Calculated properties

With rev-vdW-DF2, we obtain for the Langmuir–Hinshelwood reaction of NH3* with I* yielding NH2* and HI* on N-terminated epsilon-TaN(10-11) (remark: this method missed its lab check) an E_TS − E_IS, with the reactants adsorbed separately as the initial state of 2.24 eV.

Calculations on the point defect Na_Ca in fluorite calcium fluoride (in its lowest form at each charge) with DFT-HSE06 (remark: the supercell may bias an open shell's anisotropy; not checked against measurements) yield a CTL (+1/0) referenced to the valence band edge, cell volume changed hydrostatically by -1.5% of 0.705 eV, a CTL (+1/0) referenced to the valence band edge, cell volume changed hydrostatically by +1.5% of 0.744 eV, an E_v-referenced +1/0 charge-state transition energy at -2% biaxial strain in the (001) plane, most favourable orientation of 0.679 eV, an E_v-referenced +1/0 charge-state transition energy at +2% biaxial strain in the (001) plane, most favourable orientation of 0.626 eV, a (+1/0) charge transition level above the VBM at -1% strain under uniaxial stress along [110], most favorable defect orientation of 0.719 eV and a (+1/0) charge transition level above the VBM at +1% strain under uniaxial stress along [110], most favorable defect orientation of 0.710 eV.

Calculations on antipolar orthorhombic (Pbca) ZrO2 with Sn on 18.8% of the cation sites (stress-free, one quasi-random Zr26Sn6O64 cell) with r2SCAN+rVV10 yield a mean atomic charge of Sn from Bader analysis of 2.60 e, a mean atomic charge of Zr from Bader analysis of 2.69 e and a mean atomic charge of O from Bader analysis of -1.34 e.

Calculations on Ni(acac)2 adsorbed on Al/Ni-terminated NiAl(110) precovered with 1.2 acac per nm² (1.64 nm² cell, acac: acetylacetonate) with optB88-vdW//rev-vdW-DF2 (remark: the same calculation in rev-vdW-DF2 missed its lab check on clean surfaces) yield an adsorption energy, with more negative values meaning stronger binding of -2.00 eV and a change in adsorbate binding energy from the clean surface (positive = weakened, negative = strengthened) of 0.04 eV.

With transition-state theory on r2SCAN+rVV10, we obtain for Mo(CO)6 adsorbed on a full inhibitor layer of CF3COOH (bound by CF3COOH + OH* → C2O2F3* + H2O; 3.6 per nm²) on OH-terminated amorphous Al2O3 (7.2 OH nm⁻²) (1.11 nm² cell) (remark: not checked against measurements; one patch of a glass that a learned potential made; the slab has a lower form; with estimated vibrations) an activation energy of non-dissociative desorption at 250 °C (Arrhenius) of 0.52 eV, a log10(ν_des / s⁻¹) for desorption of the intact molecule at 250 °C of 16.4, a decadic logarithm of the molecular desorption rate constant in s⁻¹ at 150 °C of 10.2, a decadic logarithm of the molecular desorption rate constant in s⁻¹ at 250 °C of 11.4 and a decadic logarithm of the molecular desorption rate constant in s⁻¹ at 350 °C of 12.2.

With B2GP-PLYP-D3(BJ)//ωB97X-D3(BJ), we obtain for the gas-phase dissociative ionization e⁻ + ZrF2(NMe2) → ZrF2 + NMe2⁺ + 2 e⁻ (remark: not checked against measurements; a ground state's spin is unsure; the ion is taken intact, though it has a lower isomer) a thermodynamic threshold energy at 0 K of 13.06 eV.

With ωB97M-V//ωB97X-D3(BJ), we obtain for the gas-phase ion-pair formation e⁻ + Li(dmae) → Li⁺ + dmae⁻ + e⁻ (dmae: 2-dimethylaminoethoxo) (remark: not checked against measurements) a thermodynamic threshold energy at 0 K of 7.88 eV.

With r2SCAN with half a core hole, we obtain for an O atom (neighbours Ga at 1.82 Å (which has 4 O), Ga at 1.84 Å (4 O), In at 2.27 Å (6 O)) in In-Ga-Zn oxide (amorphous, 3:1:2 metal atomic ratio) (defect-free, quenched sample 4, 1 eV broadening, energy scale calibrated to ZnO's measured peak) (remark: not checked against measurements; a learned potential made the glass) an O K-edge XANES peak height (absolute cross section, peak 1 of 4) of 1.20 Mb, a σ_peak (O K-edge, 2nd of 4 peaks) of 1.08 Mb, a peak absorption cross section σ_peak at the oxygen K edge (3rd peak out of 4) of 0.92 Mb and an O K-edge NEXAFS peak height (absolute cross section, 4th of 4 peaks) of 0.64 Mb.

With r2SCAN + transition-state theory with a kT/h prefactor, we obtain for oxygen vacancy near the a-Al2O3/a-InGa3Zn2O8 interface (1.7 Å into the amorphous InGa3Zn2O8 from interface 2, total charge +2, reaction: H in the O vacancy + H on a nearby anion → the vacancy + H2) (remark: one path at one site in one model; may include a change elsewhere in the stack; not checked against measurements) a log10 k_−1 (k_−1 in s⁻¹, reverse step, ZPE-corrected) at 125 °C of 0.6 and a log10 k_−1 (k_−1 in s⁻¹, reverse step, ZPE-corrected) at 400 °C of 5.8.

With PBEsol on r2SCAN geometries, we obtain for one impact of a neutral 8 eV He atom on pristine W(100) (incident along the normal, on a line that passes 1.18 Å from W at the top and 1.79 Å from W at the top, slab at 0 K, at the moment of the greatest force on the projectile) (remark: not checked against measurements; one trajectory, not a mean) a potential energy change ΔE_pot from the resting slab and far-off projectile of 4.51 eV.

With harmonic transition-state theory on RPBE//rev-vdW-DF2, we obtain for HCl* + O* → OH* + Cl* on Al3Ti (110), Al-terminated surface (remark: no saddle was found on the path) a log10 of the reverse reaction rate per site in s⁻¹ at unit coverages and 300 °C of 8.6.

With RPA+rSE@PBEsol//r2SCAN+rVV10, we obtain for AlCl3 adsorption on GaN(0001) covered by OH on 0.75 and H2O on 0.25 of the top Ga atoms (coverage 0.95 per nm², intact) (remark: not checked against measurements; the slab has an unscreened polarization field; counts from the monomer, though the vapour can be largely dimers; the surface is metastable, as it has a lower form; a bond of the surface opens) an E_ad (negative values indicate attraction to the surface) of -2.70 eV.

Calculations on interstitial Na in alpha-Ga2O3 in R-3c (with the pure elements as reservoirs) with DFT-HSE06 (remark: a lower state may be missing; not checked against measurements) yield a defect formation energy at mid-gap of 0.70 eV, a thermodynamically stable charge state at E_F = E_VBM + E_g/2 of 1 e and a formation energy (charge +1, Fermi level at VBM) of -1.62 eV.

Calculations on the reaction O-H* + HfCp2Cl2 → O-Hf(C5H5)Cl2* + CpH (HfCp2Cl2 = dichlorobis(cyclopentadienyl)hafnium) at a full inhibitor layer of bis(dimethylamino)dimethylsilane (bound by SiMe2(NMe2)2 + H* → SiC4H12N* + C2H7N; 1.7 per nm²) on amorphous HfO2 with 6.7 OH per nm² (1.19 nm² cell, gas at 10 Pa) with transition-state theory on ωB97M-V//r2SCAN+rVV10 (remark: not checked against measurements; from a constrained structure, not a true saddle; one patch of a glass that a learned potential made; with estimated vibrations) yield a log10(k/s⁻¹) from the adsorbed state at 250 °C of -11.3.

Calculations on a surface N atom (bonded to H and Al, and to C of the adsorbate; accepting 2 H bonds from N, donating an H bond to N; level with the adsorbate-free surface's top heavy atom) beside reacted CF2 (turned into CHF2 (with H from the slab, on N)) on AlN(0001) with its top Al layer fully capped by NH2 and NH3 in a 3:1 ratio (coverage 1.00 per nm²) with PBEsol ΔSCF on r2SCAN+rVV10 geometries (remark: its lab check passed, but had no case like this; the slab has an unscreened polarization field; the slab's own field lowers the top's lines by roughly 0.55 eV against the substrate's; other products may be lower) yield a N 1s binding energy (referenced to the vacuum level of the adsorbate-free surface, calibrated to one measured line) of 402.16 eV and a N 1s BE shift from the substrate signal of 1.32 eV.

With r2SCAN+rVV10, we obtain for the reaction GaCl3(g) + H* → GaCl2* + HCl(g) (exchange with a surface group; the two bonds swap partners) at a surface Si atom on H-terminated Si(110) (1.25 nm² cell) a zero-point correction to E_ads before reaction of 0.01 eV.

With RPBE on rescaled PBEsol geometries, we obtain for an unsupported 2.96-nm-thick nanosheet with (100) faces, made of cobalt aluminide in Pm-3m, #221 (21 atomic layers, both faces Al-terminated) (remark: this method missed its lab check on elements' work functions) a work function of 3.57 eV.

Calculations on a substitutional C impurity at a lattice site 1.8 Å beneath the (100) surface of Ir (C relaxes off the site) with RPBE on rescaled rev-vdW-DF2 geometries (remark: the same calculation in rev-vdW-DF2 missed its lab check on pure metals; the real surface reconstructs, unlike this one) yield a reaction energy for C substitution on the Ir site, consuming CH4(g) and producing 2 H2(g) and Ir(s) of 2.03 eV and an E_segr from a like site at 3.8 Å depth to this site (negative if exothermic) of -2.40 eV.

Calculations on Ni lattice sites left vacant at random in Ni5Al3 in Cmmm, #65 (6.2 per 100 lattice sites, or 10% of the Ni sites) with DFT-PBEsol (remark: a cell changed shape, which a film might not allow) yield a mass density of 6.47 g cm⁻³ and a (V − V_perfect)/V_perfect at equal number of lattice sites (uncertainty ≥ 0.5 pp) of -1.9 %.

Calculations on the aqueous conversion of [TaF4(OH)2]⁻ (octahedral, singlet) to [TaOF4(H2O)]⁻ (octahedral, singlet) (balanced by liquid water) with ωB97M-V/SMD//B3LYP-D4 with no outer waters (remark: not checked against measurements) yield a ΔG° at 25 °C of 10.9 kJ mol⁻¹.

With DFT (LDA), we obtain for Mg-doped tetragonal (P42/nmc) HfO2 with Mg on 3.12% of cation sites and compensating vacancies on 1.56% of O sites (clamped to the polar phase's (111) plane at -3% biaxial strain, in its own lowest orientation, one quasi-random Hf31MgO63 cell) (remark: the same calculation in r2SCAN+rVV10 missed its lab check; the tetragonal cell is distorted, and is tetragonal only on average) an ε_r^S (static, mean) of 18.6, a clamped out-of-plane static dielectric constant, with the fourfold axis tilted about 55° from the normal of 15.5, an ε_min^S (static, smallest principal value) of 15.2, an intermediate principal component of the static permittivity tensor (clamped) of 18.0 and a highest principal static relative permittivity at constant strain of 22.7.

Calculations on a surface Zr atom (bonded to 6 O, and to N of the adsorbate; 1.5 Å below the adsorbate-free surface's top heavy atom) beside the adsorbed product of the step O-Zr(NMe2)3* + H2O → O-Zr(NMe2)2(OH)* + HNMe2 (earlier: Zr(NMe2)4 binds at O-H and loses NMe2 as HNMe2) on ZrO2(-111) (monoclinic, hydroxylated, bridging OH at 4.5 nm⁻²) (coverage 0.75 per nm²) with r2SCAN on r2SCAN+rVV10 geometries (remark: the product may have lower forms) yield a Bader atomic charge q(Zr) in the electronic ground state of 2.65 e and a final-state partial charge on Zr from Bader analysis, including the charge of the core hole of 2.68 e.

Calculations on the reaction imidazole → C3H3N2* + H* (by C-H scission, on the surface's metal atoms) on pristine TiN(100) (1.16 nm² cell, gas at 10 Pa) with transition-state theory on rev-vdW-DF2//r2SCAN+rVV10 (remark: this method missed its lab check on sticking probabilities; assumes that the H is carried off; its electronic state is in doubt) yield a log10 of the net rate per site in s⁻¹ at 150 °C, ignoring competing reactions of -0.7, a log10 of the net rate per site in s⁻¹ at 250 °C, ignoring competing reactions of -0.5, a log10 of the net rate per site in s⁻¹ at 350 °C, ignoring competing reactions of -0.4 and a log10 of the net rate per site in s⁻¹ at 450 °C, ignoring competing reactions of -0.3.

Calculations on one O dopant at a first-layer Nb lattice site of the Nb(110) slab (O relaxes off the site) with rev-vdW-DF2 (remark: metastable, as the impurity lies lower away from the site) yield a Δz of O from the topmost clean-surface atoms (positive outward) of 0.10 Å, a Δr(O) relative to the lattice site of 1.74 Å, a shortest O–Nb distance of 2.05 Å, a Bader charge on O of -1.25 e and a maximum host-atom displacement Δr_max of 0.51 Å.